Relaxed structures from a DFT study of an O vacancy holding one H in amorphous In-Hf-Zn oxide (In:Hf:Zn = 3:1:2)

They can include metastable forms and reference structures, such as a clean host or a free molecule. Learned potentials proposed many of the starting structures, and made any amorphous part.

A periodic cell (HHf10In30O84Zn20, charge +1), relaxed in r2SCAN:
145
Lattice="12.2033 0 0 0 12.2033 0 0 0 12.2033" pbc="T T T"
O 6.549 8.349 0.405
O 11.548 10.809 0.497
In 10.068 5.373 0.569
O 8.371 1.367 0.84
Zn 3.084 1.996 0.819
O 3.021 5.374 0.9
O 1.385 8.465 1.101
O 2.254 12.151 1.148
In 12.124 2.901 1.333
Hf 1.029 6.133 1.256
O 8.239 6.192 1.291
In 6.559 0.431 1.415
O 5.104 2.034 1.395
O 11.335 6.895 1.534
In 5.066 9.111 1.526
In 8.28 8.356 1.572
O 7.766 10.793 1.57
O 5.718 5.684 1.701
In 11.643 9.039 1.698
Zn 8.895 2.682 2.051
O 10.351 3.883 2.092
O 5.019 11.046 2.237
O 12.085 1.178 2.62
O 0.604 4.535 2.562
O 2.601 2.238 2.722
Hf 3.956 5.919 2.672
Zn 2.162 8.84 2.829
O 9.808 9.143 2.757
O 7.458 3.662 2.907
O 4.069 8.014 2.924
O 1.988 6.66 3.046
In 1.96 0.27 3.186
Hf 7.296 5.7 3.192
In 8.989 11.068 3.151
Zn 4.47 2.197 3.337
O 7.332 7.843 3.41
O 6.648 0.817 3.563
O 2.376 10.471 3.75
Zn 1.8 3.637 3.836
O 0.059 8.7 3.753
O 9.446 2.057 4.009
O 3.561 4.438 3.996
In 10.96 4.54 4.109
O 9.242 5.906 4.085
O 5.498 6.046 4.164
Hf 5.404 11.381 4.199
In 10.423 7.692 4.255
O 3.862 0.463 4.397
Hf 11.212 1.237 4.424
O 10.478 11.564 4.435
Hf 7.367 2.481 4.576
O 7.513 10.798 4.608
Zn 1.117 7.249 4.699
O 0.178 2.994 4.784
H 0.99 0.23 4.916
Zn 4.071 7.937 4.992
O 5.339 2.639 5.082
O 11.762 6.252 5.191
O 5.17 9.515 5.215
O 7.08 4.466 5.288
In 7.286 8.747 5.31
Hf 4.974 4.647 5.525
In 1.701 10.45 5.69
O 2.248 8.384 5.846
O 9.465 8.721 5.796
Zn 10.47 10.418 6.039
O 3.912 6.382 6.214
O 5.673 12.021 6.213
O 10.195 4.195 6.255
O 8.068 1.828 6.392
In 4.081 1.157 6.502
O 2.884 2.853 6.47
In 7.77 11.896 6.532
O 11.349 1.326 6.605
In 8.399 5.317 6.615
O 7.204 7.081 6.71
O 0.008 10.225 6.791
In 0.807 2.59 6.9
Zn 9.826 2.503 7.114
O 3.061 11.347 7.073
O 1.115 4.621 7.204
In 11.552 5.663 7.283
O 7.245 9.816 7.25
In 5.127 10.263 7.363
O 9.571 11.419 7.438
Zn 5.452 6.777 7.494
O 5.18 4.677 7.656
Zn 8.856 8.208 7.66
In 2.53 7.657 7.812
In 3.026 4.373 8.024
O 9.632 6.386 7.962
O 4.649 8.368 8.208
O 0.307 7.301 8.279
Zn 10.887 0.343 8.406
O 7.895 4.047 8.365
O 4.382 1.573 8.53
O 7.221 0.156 8.572
Zn 7.705 2.071 8.554
In 12.047 9.391 8.654
O 1.004 1.893 8.952
Zn 8.287 10.671 8.961
Zn 2.664 11.09 8.984
O 9.707 1.891 9.077
O 3.13 6.169 9.059
O 2.008 9.229 9.127
O 9.789 9.16 9.186
Zn 6.261 4.638 9.337
O 11.428 4.709 9.35
O 4.646 10.834 9.402
Zn 2.856 1.899 9.704
In 9.265 4.969 9.725
O 11.646 11.322 9.679
In 5.642 0.495 9.867
O 2.533 3.873 10.09
O 7.429 6.194 10.192
O 7.23 9.389 10.156
In 12.004 6.617 10.295
In 5.211 8.9 10.267
In 0.336 3.269 10.457
Zn 8.62 7.904 10.469
O 7.028 2.066 10.575
O 11.99 8.768 10.78
O 2.034 11.295 10.835
O 9.032 11.73 10.882
O 5.248 4.478 11.032
Hf 3.359 5.57 11.011
O 10.033 6.53 10.971
Hf 10.49 10.297 11.044
O 4.685 7.06 11.094
O 4.001 1.365 11.219
Hf 9.135 1.71 11.16
In 1.847 9.03 11.303
O 1.61 6.72 11.367
O 9.243 3.753 11.468
O 11.149 1.673 11.707
Zn 5.561 2.739 11.799
Zn 7.594 10.516 11.769
O 5.935 11.684 11.804
In 0.581 0.208 11.933
In 6.436 6.187 12.035
O 3.878 9.478 11.98
O 1.381 2.249 12.112
O 12.164 4.72 12.144
O 9.285 9.03 12.06
In 3.793 11.581 12.077

A periodic cell (HHf10In30O84Zn20, charge +1), relaxed in HSE06:
145
Lattice="12.2033 0 0 0 12.2033 0 0 0 12.2033" pbc="T T T"
O 6.535 8.344 0.447
O 11.563 10.786 0.486
In 10.076 5.37 0.568
O 8.358 1.385 0.84
Zn 3.088 1.988 0.831
O 3.037 5.406 0.886
O 1.378 8.475 1.088
Hf 1.037 6.129 1.246
O 2.28 12.162 1.157
In 12.125 2.912 1.33
O 8.248 6.2 1.28
In 6.562 0.432 1.417
O 5.115 2.025 1.389
O 11.347 6.89 1.485
In 5.041 9.136 1.51
In 8.273 8.354 1.575
O 7.774 10.816 1.582
O 5.731 5.683 1.692
In 11.635 9.016 1.688
Zn 8.899 2.685 2.067
O 10.364 3.883 2.088
O 5.037 11.036 2.264
O 0.618 4.537 2.548
O 12.101 1.193 2.615
O 2.621 2.229 2.74
Hf 3.97 5.93 2.666
O 9.807 9.132 2.741
Zn 2.15 8.829 2.823
O 7.463 3.666 2.926
O 4.074 8.025 2.913
O 1.998 6.668 3.037
In 1.976 0.273 3.196
Hf 7.317 5.707 3.174
In 8.992 11.042 3.161
Zn 4.491 2.181 3.337
O 7.375 7.839 3.438
O 6.655 0.829 3.566
O 0.029 8.653 3.728
O 2.289 10.47 3.749
Zn 1.805 3.639 3.825
O 9.453 2.066 4.024
O 3.565 4.46 3.998
O 9.271 5.898 4.035
In 10.955 4.538 4.117
O 5.519 6.037 4.141
Hf 5.439 11.393 4.209
In 10.406 7.681 4.254
O 3.871 0.444 4.409
Hf 11.227 1.245 4.416
O 10.484 11.574 4.407
Hf 7.376 2.491 4.592
O 7.53 10.805 4.625
Zn 1.1 7.235 4.693
O 0.168 3.009 4.782
H 0.998 0.26 4.92
Zn 4.064 7.961 4.986
O 5.343 2.652 5.08
O 11.746 6.245 5.202
O 5.182 9.526 5.217
O 7.092 4.47 5.306
In 7.29 8.752 5.324
Hf 4.986 4.663 5.513
In 1.704 10.443 5.702
O 2.241 8.377 5.849
O 9.466 8.722 5.786
Zn 10.476 10.428 6.019
O 3.938 6.396 6.19
O 5.672 12.028 6.225
O 10.176 4.203 6.262
O 8.061 1.822 6.407
In 4.075 1.153 6.503
O 2.874 2.833 6.502
O 11.359 1.333 6.601
In 7.759 11.899 6.551
In 8.38 5.297 6.663
O 7.217 7.081 6.719
O 0.009 10.193 6.776
In 0.808 2.586 6.91
Zn 9.828 2.499 7.105
O 3.056 11.338 7.068
O 1.105 4.611 7.199
O 7.22 9.822 7.247
In 11.549 5.653 7.285
In 5.117 10.275 7.359
O 9.558 11.406 7.415
Zn 5.445 6.801 7.483
Zn 8.886 8.182 7.643
O 5.168 4.695 7.655
In 2.519 7.681 7.817
In 3.014 4.398 8.006
O 9.637 6.363 7.972
O 4.63 8.39 8.199
O 0.295 7.299 8.277
Zn 10.849 0.328 8.403
O 7.897 4.049 8.396
O 4.386 1.534 8.527
O 7.219 0.135 8.588
Zn 7.713 2.057 8.573
In 12.033 9.382 8.643
O 1.014 1.92 8.959
O 3.117 6.185 9.04
Zn 8.26 10.633 8.952
Zn 2.656 11.081 8.989
O 9.703 1.881 9.078
O 1.987 9.231 9.132
O 9.763 9.145 9.186
Zn 6.257 4.649 9.344
O 11.439 4.709 9.359
O 4.635 10.839 9.402
O 11.623 11.284 9.643
Zn 2.875 1.925 9.696
In 9.276 4.962 9.743
In 5.646 0.487 9.872
O 2.544 3.894 10.072
O 7.441 6.188 10.219
O 7.203 9.382 10.177
In 12.002 6.618 10.287
In 5.193 8.914 10.254
In 0.361 3.279 10.459
Zn 8.616 7.897 10.484
O 7.029 2.053 10.574
O 11.98 8.76 10.763
O 2.003 11.297 10.85
O 9.04 11.725 10.895
O 5.241 4.489 11.037
Hf 3.36 5.59 10.996
O 10.047 6.516 10.974
Hf 10.492 10.29 11.037
O 4.693 7.074 11.067
O 4.003 1.364 11.216
Hf 9.15 1.701 11.174
In 1.819 9.046 11.302
O 1.602 6.72 11.354
O 9.265 3.744 11.468
O 11.154 1.646 11.724
Zn 5.569 2.741 11.794
Zn 7.597 10.521 11.776
O 5.919 11.684 11.816
In 0.585 0.212 11.988
In 6.423 6.206 12.035
O 3.863 9.49 11.967
In 3.779 11.588 12.046
O 1.378 2.248 12.12
O 12.176 4.702 12.142
O 9.271 9.036 12.06

A periodic cell (HHf10In30O84Zn20, net moment 1 μB), relaxed in r2SCAN:
145
Lattice="12.2033 0 0 0 12.2033 0 0 0 12.2033" pbc="T T T"
O 8.006 1.545 0.444
O 6.602 8.352 0.361
O 11.552 10.802 0.439
In 10.119 5.503 0.608
Zn 3.05 2.029 0.783
O 2.996 5.307 0.947
O 1.389 8.523 1.146
O 2.207 12.074 1.179
Hf 1.031 6.149 1.296
O 8.273 6.267 1.314
O 5.109 1.974 1.439
In 12.05 2.893 1.355
Zn 8.602 3.045 1.396
In 6.551 0.381 1.458
In 5.173 9.106 1.544
O 7.779 10.722 1.473
In 8.334 8.442 1.581
O 11.374 6.983 1.66
O 5.757 5.711 1.758
In 11.68 9.156 1.773
O 10.255 3.867 1.938
O 5.116 11.061 2.32
O 12.054 1.17 2.618
O 2.509 2.291 2.614
O 0.471 4.546 2.649
Hf 3.997 5.87 2.683
O 7.568 3.812 2.785
Zn 2.298 8.803 2.82
O 9.848 9.246 2.832
O 4.127 7.967 2.869
O 2.025 6.622 3.061
In 1.893 0.326 3.161
In 8.727 11.196 3.227
O 7.591 0.883 3.251
Zn 4.378 2.286 3.282
Hf 7.292 5.782 3.28
O 7.287 7.903 3.378
Zn 1.794 3.68 3.831
O 2.818 10.385 3.832
O 0.252 8.862 3.851
O 3.612 4.35 3.971
In 10.862 4.469 4.093
O 9.27 5.982 4.065
O 9.78 2.523 4.233
O 3.714 0.573 4.335
O 5.439 6.054 4.283
In 10.48 7.74 4.269
Hf 4.811 11.032 4.309
Hf 7.627 2.537 4.385
Hf 11.256 1.265 4.475
O 7.157 10.759 4.548
O 10.246 11.718 4.485
O 5.622 2.614 4.695
Zn 1.149 7.121 4.7
H 0.87 12.036 4.686
O 0.387 2.849 4.867
Zn 4.142 7.582 5.101
O 7.189 4.515 5.244
O 11.755 6.242 5.172
In 7.245 8.748 5.325
O 5.051 9.248 5.348
In 1.543 10.167 5.525
Hf 5.053 4.407 5.597
O 2.286 8.19 5.844
O 9.431 8.761 5.763
Zn 10.353 10.506 6.03
O 5.408 11.956 6.127
O 8.052 1.808 6.31
O 10.278 4.227 6.296
O 3.876 6.106 6.393
In 7.543 11.919 6.419
In 3.688 0.976 6.498
O 3.654 3.1 6.513
O 11.339 1.26 6.631
In 8.453 5.317 6.659
O 7.294 7.11 6.749
O 12.096 10.132 6.716
O 2.966 11.021 6.907
In 0.954 2.358 6.97
Zn 9.836 2.497 7.024
O 1.184 4.414 7.223
O 7.15 9.865 7.207
In 11.665 5.581 7.279
In 5.046 10.156 7.393
O 9.395 11.46 7.397
Zn 5.589 6.654 7.615
Zn 8.976 8.16 7.628
O 5.416 4.689 7.797
In 2.597 7.679 7.869
In 3.133 4.516 7.981
O 9.743 6.382 7.972
Zn 10.822 0.282 8.342
O 8.067 4.023 8.341
O 0.379 7.278 8.25
O 4.71 8.235 8.264
Zn 7.712 2.034 8.419
O 7.088 0.164 8.498
O 3.818 0.893 8.596
In 12.107 9.394 8.62
Zn 8.206 10.637 8.84
Zn 2.732 11.184 8.942
O 9.682 1.842 9.026
O 0.873 1.866 9.102
O 2.043 9.272 9.133
O 3.048 6.191 9.177
O 9.811 9.148 9.155
O 11.492 4.76 9.379
O 4.67 10.708 9.436
Zn 6.352 4.279 9.477
O 11.637 11.307 9.617
In 9.312 5.004 9.739
In 5.538 0.477 9.818
Zn 2.725 1.883 9.816
O 2.608 3.857 10.092
O 7.261 9.398 10.13
O 6.669 2.31 10.193
O 7.494 6.192 10.235
In 12.071 6.665 10.274
In 5.252 8.852 10.321
In 0.426 3.393 10.472
Zn 8.626 7.897 10.47
O 12.035 8.786 10.741
O 2.044 11.301 10.843
O 9.035 11.726 10.831
Hf 9.249 1.654 11.039
O 10.112 6.549 10.989
Hf 10.485 10.265 10.988
Hf 3.397 5.553 11.078
O 5.264 4.496 11.2
O 4.695 7.051 11.175
O 3.954 1.396 11.282
In 1.877 9.063 11.322
O 9.216 3.73 11.456
O 1.627 6.743 11.451
Zn 7.578 10.562 11.702
O 11.067 1.571 11.805
O 5.905 11.724 11.775
In 0.566 0.195 11.901
Zn 5.566 2.691 11.855
O 9.345 8.999 12.039
O 3.904 9.488 12.049
O 1.301 2.24 12.109
In 6.491 6.181 12.069
In 3.781 11.584 12.099
O 12.2 4.75 12.199

A periodic cell (HHf10In30O84Zn20, net moment 1 μB), relaxed in HSE06:
145
Lattice="12.2033 0 0 0 12.2033 0 0 0 12.2033" pbc="T T T"
O 0.019 4.743 0.004
O 7.972 1.566 0.404
O 6.594 8.358 0.407
O 11.571 10.763 0.437
In 10.132 5.524 0.629
Zn 3.036 2.025 0.786
O 3.011 5.338 0.936
O 1.39 8.526 1.142
O 2.23 12.084 1.2
Hf 1.044 6.145 1.291
O 8.28 6.284 1.31
In 6.556 0.384 1.446
O 5.111 1.961 1.426
In 12.035 2.902 1.351
Zn 8.589 3.067 1.363
In 5.132 9.126 1.518
O 7.795 10.745 1.479
O 11.393 6.983 1.635
In 8.327 8.457 1.597
O 5.774 5.716 1.757
In 11.682 9.137 1.782
O 10.254 3.872 1.919
O 5.133 11.049 2.333
O 12.078 1.189 2.619
O 2.526 2.29 2.622
O 0.461 4.546 2.654
Hf 4.015 5.877 2.68
O 7.58 3.816 2.783
Zn 2.291 8.791 2.828
O 9.854 9.236 2.83
O 4.131 7.971 2.852
O 2.037 6.615 3.064
In 1.91 0.343 3.177
O 7.606 0.895 3.23
In 8.72 11.209 3.236
Zn 4.398 2.291 3.271
Hf 7.314 5.792 3.273
O 7.335 7.899 3.418
Zn 1.798 3.679 3.821
O 0.246 8.839 3.843
O 2.814 10.38 3.844
O 3.626 4.353 3.962
O 9.306 5.977 4.015
In 10.861 4.475 4.097
O 9.798 2.535 4.236
O 3.718 0.572 4.343
O 5.452 6.056 4.272
In 10.469 7.735 4.272
Hf 4.809 11.032 4.314
Hf 7.643 2.544 4.376
Hf 11.273 1.273 4.47
O 10.264 11.724 4.453
O 7.171 10.773 4.567
O 5.643 2.626 4.681
Zn 1.138 7.113 4.699
H 0.879 12.05 4.685
O 0.397 2.846 4.878
Zn 4.143 7.587 5.106
O 7.211 4.524 5.242
O 11.743 6.244 5.187
In 7.255 8.761 5.341
O 5.06 9.249 5.342
In 1.56 10.154 5.536
Hf 5.067 4.412 5.585
O 9.44 8.759 5.763
O 2.281 8.178 5.859
Zn 10.364 10.513 6.005
O 5.395 11.959 6.133
O 8.045 1.802 6.309
O 10.265 4.234 6.303
O 3.885 6.096 6.373
In 7.522 11.924 6.436
In 3.681 0.982 6.5
O 3.692 3.102 6.528
O 11.336 1.265 6.63
In 8.433 5.293 6.704
O 12.105 10.119 6.701
O 7.312 7.109 6.753
O 2.966 11.013 6.901
In 0.939 2.361 6.983
Zn 9.825 2.492 7.011
O 1.183 4.412 7.23
O 7.114 9.871 7.205
In 11.661 5.572 7.284
In 5.025 10.163 7.382
O 9.372 11.437 7.369
Zn 5.586 6.676 7.6
Zn 9.011 8.128 7.614
O 5.433 4.717 7.789
In 3.14 4.539 7.949
In 2.58 7.697 7.883
O 9.747 6.352 7.987
O 4.687 8.25 8.248
Zn 10.779 0.26 8.325
O 0.366 7.281 8.25
Zn 7.712 2.022 8.45
O 8.082 4.016 8.373
O 7.082 0.148 8.513
O 3.796 0.869 8.593
In 12.095 9.391 8.606
Zn 8.183 10.603 8.83
Zn 2.717 11.187 8.947
O 9.671 1.815 9.043
O 0.877 1.91 9.106
O 2.021 9.28 9.138
O 3.053 6.197 9.156
O 9.784 9.127 9.16
O 11.511 4.769 9.392
O 4.654 10.708 9.426
Zn 6.339 4.287 9.477
O 11.604 11.269 9.578
In 5.52 0.467 9.807
Zn 2.728 1.894 9.806
In 9.327 4.988 9.767
O 6.571 2.32 10.138
O 2.632 3.877 10.083
O 7.232 9.384 10.144
O 7.516 6.177 10.271
In 12.067 6.673 10.269
In 5.231 8.865 10.296
In 0.487 3.441 10.47
Zn 8.62 7.886 10.485
O 12.027 8.777 10.724
O 9.038 11.703 10.843
O 2.007 11.3 10.868
O 10.129 6.529 11.003
Hf 10.487 10.248 10.985
Hf 9.289 1.616 11.062
Hf 3.409 5.575 11.066
O 5.261 4.519 11.215
O 4.71 7.073 11.155
O 3.93 1.387 11.283
In 1.848 9.078 11.326
O 9.246 3.694 11.448
O 1.623 6.746 11.436
Zn 7.571 10.553 11.708
Zn 5.549 2.692 11.839
O 5.884 11.723 11.774
O 11.057 1.491 11.886
In 0.571 0.189 11.985
O 9.326 8.998 12.04
O 3.883 9.501 12.029
O 1.28 2.243 12.112
In 6.486 6.204 12.077
In 3.765 11.59 12.078

A periodic cell (HHf10In30O84Zn20, charge -1), relaxed in r2SCAN:
145
Lattice="12.2033 0 0 0 12.2033 0 0 0 12.2033" pbc="T T T"
O 6.646 8.27 0.312
O 11.552 10.808 0.431
O 8.337 1.298 0.701
In 10.209 5.487 0.697
Zn 3.103 2.007 0.812
O 3.067 5.39 0.935
O 1.416 8.609 1.143
O 2.25 12.13 1.202
O 8.309 6.222 1.28
Hf 1.109 6.262 1.287
In 6.534 0.437 1.442
O 5.109 2.059 1.428
Zn 8.828 2.963 1.458
In 8.4 8.367 1.539
In 5.397 9.283 1.517
O 7.597 10.574 1.507
In 0.162 3.001 1.582
O 11.424 7.058 1.628
O 5.802 5.611 1.777
In 11.721 9.213 1.834
O 10.462 3.849 2.022
O 5.042 11.183 2.313
O 12.059 1.108 2.557
O 2.403 2.383 2.619
O 0.674 4.749 2.631
O 7.677 3.79 2.729
Hf 4.06 5.952 2.685
O 4.29 8.032 2.693
Zn 2.5 8.857 2.718
O 9.834 9.282 2.789
O 2.126 6.815 3.064
In 1.884 0.349 3.186
In 8.638 11.173 3.194
O 7.449 0.838 3.311
Zn 4.309 2.37 3.282
Hf 7.348 5.766 3.275
O 7.352 7.886 3.359
O 2.79 10.409 3.833
O 9.347 6.007 3.886
O 0.166 8.869 3.902
Zn 1.785 3.8 3.97
O 3.587 4.446 4.018
O 9.697 2.445 4.2
In 10.795 4.451 4.185
O 3.693 0.645 4.284
O 5.448 6.162 4.306
In 10.459 7.758 4.266
Hf 4.779 11.093 4.311
Hf 11.214 1.253 4.419
Hf 7.592 2.546 4.35
O 10.184 11.712 4.414
O 7.071 10.761 4.53
O 5.59 2.73 4.636
O 0.183 2.979 4.668
Zn 1.092 7.131 4.655
H 0.813 12.013 4.668
O 7.262 4.574 5.137
O 11.725 6.236 5.219
Zn 4.104 7.581 5.16
In 7.207 8.774 5.3
O 4.991 9.267 5.318
In 1.508 10.136 5.516
Hf 5.115 4.486 5.626
O 9.408 8.792 5.736
O 2.251 8.159 5.84
Zn 10.329 10.536 5.988
O 5.301 12.038 6.115
O 7.97 1.85 6.308
O 10.094 4.215 6.316
In 7.447 11.969 6.396
In 3.541 1.073 6.525
O 3.834 6.085 6.454
O 11.287 1.228 6.563
O 7.363 7.203 6.725
O 12.046 10.067 6.687
O 4.01 3.215 6.795
In 8.214 5.217 6.873
O 2.909 10.966 6.93
In 0.985 2.094 6.996
Zn 9.786 2.443 7.01
O 1.036 4.239 7.095
O 7.027 9.934 7.163
In 11.569 5.487 7.295
O 9.318 11.453 7.342
In 4.946 10.227 7.384
O 5.961 4.973 7.548
Zn 5.598 6.852 7.54
Zn 9.04 8.077 7.565
In 2.884 4.488 7.943
In 2.567 7.67 7.871
O 9.671 6.282 8.041
Zn 10.741 0.231 8.334
O 0.362 7.167 8.275
O 4.647 8.294 8.257
O 7.03 0.165 8.472
Zn 7.685 1.99 8.515
O 3.815 0.847 8.641
O 8.057 3.908 8.579
In 12.056 9.292 8.583
Zn 8.158 10.559 8.755
O 9.666 1.781 9.007
Zn 2.671 11.201 8.961
O 3.082 6.144 9.124
O 9.786 9.084 9.103
O 1.991 9.261 9.121
O 0.866 1.791 9.161
Zn 6.374 4.635 9.422
O 11.48 4.679 9.414
O 4.619 10.69 9.481
O 11.603 11.208 9.511
Zn 2.729 1.907 9.819
In 5.538 0.413 9.859
In 9.351 4.937 9.867
O 2.552 3.855 10.085
O 7.245 9.386 10.096
O 7.518 6.17 10.258
In 12.094 6.572 10.335
In 5.244 8.841 10.334
Zn 8.647 7.88 10.433
O 6.944 1.987 10.514
In 0.221 3.2 10.56
O 12.012 8.732 10.736
O 9.04 11.68 10.812
O 1.991 11.292 10.884
Hf 3.392 5.521 11.044
O 10.122 6.519 11.046
Hf 10.53 10.253 10.965
Hf 9.155 1.584 11.058
O 5.302 4.443 11.063
O 4.744 6.979 11.085
O 3.978 1.381 11.287
In 1.865 9.075 11.298
O 1.707 6.805 11.415
O 11.131 1.567 11.544
O 9.242 3.666 11.592
Zn 7.62 10.527 11.69
Zn 5.591 2.682 11.798
O 5.907 11.669 11.824
In 0.559 0.24 12.002
O 9.313 9.026 11.983
In 6.498 6.154 12.096
O 3.937 9.465 12.056
In 3.764 11.551 12.09
O 1.334 2.275 12.187
O 0.055 4.846 12.186

A periodic cell (HHf10In30O84Zn20, charge -1), relaxed in HSE06:
145
Lattice="12.2033 0 0 0 12.2033 0 0 0 12.2033" pbc="T T T"
O 6.609 8.319 0.375
O 11.566 10.79 0.415
O 8.315 1.33 0.688
In 10.194 5.535 0.704
Zn 3.095 2.003 0.818
O 3.088 5.412 0.907
O 1.407 8.603 1.131
O 2.26 12.117 1.201
Hf 1.112 6.226 1.253
O 8.3 6.273 1.284
In 6.554 0.409 1.444
O 5.137 2.022 1.419
Zn 8.777 3.019 1.422
In 0.06 2.987 1.51
In 5.243 9.23 1.5
O 7.695 10.653 1.508
O 11.441 7.04 1.612
In 8.357 8.429 1.575
O 5.798 5.647 1.773
In 11.705 9.182 1.808
O 10.427 3.889 2.012
O 5.086 11.118 2.332
O 12.078 1.133 2.548
O 0.717 4.677 2.525
O 2.481 2.335 2.644
O 7.657 3.805 2.74
Hf 4.043 5.929 2.689
O 4.221 8.018 2.763
Zn 2.393 8.824 2.781
O 9.85 9.264 2.798
O 2.093 6.759 3.057
In 1.915 0.342 3.185
In 8.662 11.21 3.218
O 7.449 0.851 3.314
Zn 4.364 2.323 3.282
Hf 7.345 5.786 3.276
O 7.364 7.897 3.4
Zn 1.789 3.761 3.894
O 9.355 6.009 3.877
O 0.192 8.844 3.868
O 2.79 10.4 3.856
O 3.59 4.444 4.02
O 9.701 2.445 4.203
In 10.758 4.444 4.202
O 3.717 0.611 4.304
O 5.452 6.147 4.289
In 10.464 7.751 4.261
Hf 4.799 11.076 4.323
Hf 11.242 1.274 4.41
Hf 7.598 2.555 4.357
O 10.23 11.72 4.398
O 0.163 3.018 4.647
O 7.114 10.776 4.561
O 5.602 2.731 4.657
Zn 1.088 7.115 4.668
H 0.833 12.044 4.654
O 7.267 4.582 5.145
Zn 4.111 7.597 5.129
O 11.713 6.226 5.218
In 7.234 8.791 5.32
O 5.015 9.271 5.337
In 1.541 10.136 5.546
Hf 5.114 4.495 5.624
O 9.436 8.786 5.736
O 2.251 8.153 5.85
Zn 10.351 10.539 5.976
O 5.308 12.027 6.134
O 7.972 1.842 6.314
O 10.079 4.221 6.324
O 3.856 6.104 6.438
In 7.449 11.969 6.416
In 3.559 1.081 6.534
O 11.307 1.242 6.557
O 7.369 7.205 6.722
O 12.068 10.054 6.684
O 4.003 3.231 6.797
In 8.2 5.216 6.888
O 2.92 10.962 6.949
In 0.998 2.089 7.014
Zn 9.791 2.438 7.001
O 1.022 4.228 7.124
O 7.027 9.932 7.178
In 11.559 5.479 7.296
O 9.32 11.444 7.324
In 4.956 10.234 7.389
Zn 5.591 6.862 7.519
O 5.965 4.981 7.553
Zn 9.059 8.062 7.556
In 2.876 4.502 7.925
In 2.573 7.682 7.877
O 9.668 6.269 8.043
Zn 10.721 0.222 8.332
O 0.356 7.161 8.276
O 4.643 8.31 8.252
O 7.036 0.153 8.484
Zn 7.689 1.989 8.52
O 3.842 0.862 8.643
O 8.059 3.919 8.591
In 12.056 9.284 8.581
Zn 8.154 10.55 8.762
O 9.664 1.776 9.012
Zn 2.67 11.197 8.965
O 3.112 6.148 9.098
O 9.768 9.08 9.109
O 1.979 9.252 9.127
O 0.879 1.797 9.167
Zn 6.382 4.655 9.434
O 11.47 4.671 9.41
O 4.616 10.7 9.479
O 11.587 11.185 9.499
Zn 2.747 1.923 9.813
In 5.546 0.411 9.861
In 9.354 4.931 9.874
O 2.549 3.876 10.07
O 7.227 9.378 10.119
O 7.523 6.171 10.293
In 12.089 6.558 10.325
In 5.231 8.855 10.313
Zn 8.648 7.878 10.449
O 6.934 1.979 10.501
In 0.242 3.209 10.544
O 12 8.718 10.722
O 9.046 11.674 10.819
O 1.971 11.295 10.885
Hf 3.408 5.533 11.024
O 10.127 6.509 11.038
Hf 10.518 10.236 10.96
Hf 9.157 1.581 11.066
O 5.298 4.453 11.071
O 4.759 7.002 11.079
O 3.971 1.385 11.291
In 1.832 9.078 11.297
O 1.705 6.795 11.387
O 11.134 1.581 11.573
O 9.223 3.662 11.584
Zn 7.61 10.524 11.704
Zn 5.595 2.681 11.797
O 5.884 11.664 11.829
In 0.558 0.238 12.022
O 9.305 9.017 12.001
O 3.898 9.474 12.024
O 0.03 4.846 12.141
In 6.494 6.197 12.11
In 3.749 11.562 12.057
O 1.323 2.271 12.191
